With PET-OMAD-S (machine-learned potential), we obtain for Si₂GeP₄ (#11) a maximum zone-centre vibrational frequency of the computational cell of 513.2 1/cm.
Calculations on a 2D form of Li₃AuH₄O₄ (#8) (thickness 1 layer) with PBE0@PBE yield a computed Eg of 2.75 eV.